Computed values

BeCd2S3 in P3m1, trigonal by r²SCAN => density 4.238 g/cm³, mean distance to the nearest neighbour 2.320 Å, lattice constant a 3.895 Å, lattice constant c 19.68 Å, mean distance from the S site to its first shell of neighbours 2.395 Å